DFT results

Formula, System, Method, Remark, "Isotropic hyperfine constant a_iso for C-13 on the atom carrying the most spin, charge state +1 [MHz]"
C_i near the nitrided SiO2/4H-SiC(11-20) interface, "in a-SiO2 0.1 Å from interface 2, nearest neighbours 1 H + 1 N + 1 Si when q = +2, 1 O + 2 Si when q = -2", DFT-HSE06, one site in one model; the defect moves or rebonds away from this site; this method missed its lab check, 19.4